Simulation summary

Formula, Symmetry, System, Theory, Remark, Result
W, Pm-3n, "Cl trapped at a vacancy, the lowest of the inequivalent W sites, vacancies in equilibrium, under 1 bar each of HCl and H2, if no compound forms", r²SCAN+rVV10 on rescaled r²SCAN geometries, not checked against measurements, log10 of the chlorine solubility (atoms per host atom) at 100 °C -76.9; log10 of the chlorine solubility (atoms per host atom) at 400 °C -44.6; log10 of the chlorine solubility (atoms per host atom) at 800 °C -29.5
the gas-phase ligand exchange Ti(CH3)Cl3 + Zn(C2H5)2 → Ti(C2H5)Cl3 + Zn(C2H5)(CH3), -, -, r²SCAN-D4//ωB97X-D3(BJ), not checked against measurements; a lower saddle may exist, "enthalpy of activation at 298 K (singlet pathway, from separated reactants) 17.0 kJ/mol"
α-cristobalite SiO2(101) with 4.9 single silanols per nm², -, "reaction O-Cu(hfac)* + HCOOH → O-Cu(O2CH)* + Hhfac (co-reactant's ligand exchange; following O-H* + Cu(hfac)2 → O-Cu(hfac)* + Hhfac; the grafted Cu is bonded to one O of the surface), 1.63 nm² cell", HSE06-D3(BJ)//r²SCAN+rVV10, r2SCAN+rVV10 missed its lab check on barriers; a higher saddle may lie on the way; the saddle may be that of another motion, "activation barrier, largest rise from a minimum to a saddle 1.09 eV; transition-state energy relative to the separated reactants -0.07 eV; reverse reaction barrier, largest minimum-to-saddle-point rise 0.08 eV; E_a,overall incl. desorption (largest energy increase from any state to a later one) 1.96 eV"
surface reaction between RhCl(PF3)2* and BH2* giving Rh(PF3)2* and BH2Cl* on rhodium (211), -, -, harmonic transition-state theory on optB88-vdW//rev-vdW-DF2, "the same calculation in rev-vdW-DF2 missed its lab check on barriers; a bond is so stretched that an adsorbate may be little more than its pieces; the barrier may be far too high, as the path may not begin at the reactant's lowest pose; the path may not begin at the reactant's pose; no saddle, as the path falls straight to the products", log10 of the forward reaction rate per site in s⁻¹ at unit coverages and 200 °C 3.7; log10 of the forward reaction rate per site in s⁻¹ at unit coverages and 300 °C 5.2; log10 of the forward reaction rate per site in s⁻¹ at unit coverages and 400 °C 6.2